orthorhombic Gd₃InS₆ (space group Pnnm) by r2SCAN meta-GGA => nearest neighbours (In–S) 2.46 Å, nearest neighbours (Gd–S) 2.75 Å